[one-shot HSE06 on r2SCAN+rVV10 orbitals and geometries] freestanding (-111)-oriented monoclinic HfO2 (P21/c) thin film with a thickness of 6 cation layers, bare, doped with 2 N for O and 1 O vacancy per 44 Å² cell, dopants in the second cation layer (remark: not checked against measurements; includes a move of the O vacancy to the surface): solution energy (taking up NH3 and giving off H2O) = 2.638 eV per N